Calculated properties

r2SCAN meta-GGA predicts that MgYIn2O (P4/mmm) (remark: doubtful: the cell and its end members may not have kept one structure) has an excess enthalpy over a mechanical mixture of Pm-3m MgY3O and Pm-3m MgIn3O of -303.0 meV/atom.

GGA-PBEsol gives Mg2YIn5O2 (I4/mmm) (remark: doubtful: the cell and its end members may not have kept one structure) an excess enthalpy over a mechanical mixture of Pm-3m MgY3O and Pm-3m MgIn3O of -136.3 meV/atom.